Q: What does the RPA on formation and cohesion (on PBE's orbitals) give for NiAlSi (F-43m, no. 216)?
A: The formation energy by the RPA is -0.45 eV per atom and the cohesive energy by the RPA is 4.33 eV per atom.

Task: estimate the r²SCAN+rVV10 result for KBiPt₂O₆ (Cm, no. 8).
Answer: formation energy -0.94 eV/atom

Q: What does r²SCAN give for ScRh₆Si₃P (P-6m2, no. 187)?
A: The shear modulus is 95 GPa and the Young's modulus is 249 GPa.

Q: What does r²SCAN give for Y₃Mn₅O₁₂ (Pm, no. 6)?
A: The largest atomic moment is 4.09 μB, the magnetisation is 0.54 T, the size of the spin polarisation at Fermi level is 100 % and the lead of parallel spins over the best other order is -18 meV per magnetic atom.

Task: estimate the HSE06+D3 result for AgBiSeBr₂ (Cmc2₁, no. 36).
Answer: computed least direct gap 1.41 eV, computed band gap with spin-orbit coupling 1.02 eV, density 7.05 g/cm³ and energy above competing phases 0 meV/atom

Task: estimate the GGA-PBE result for BaCe3O4Cl4 (P4mm).
Answer: volume 20.0 Å³/atom

Q: What does r²SCAN give for K₂TiS₃ (Amm2, no. 38)?
A: The density is 2.28 g/cm³, the energy above competing phases is 38 meV/atom and the cohesive energy is 4.10 eV/atom.

Task: estimate the r²SCAN result for Hf3Se (R3m).
Answer: shear modulus 70 GPa and Young's modulus 176 GPa